compound & symmetry & method & minimum optical phonon frequency ω_min at the Γ point (imaginary modes negative) [cm^-1] \\
\hline
HfNiCuIn & F-43m & PET-OMat-S (machine-learned potential) & 125.6 \\